First-principles data

AM05 gives tetragonal Mg-Au-Cu compound Mg4AuCu (space group I422, no. 97) an enthalpy of formation of -0.24 eV atom⁻¹.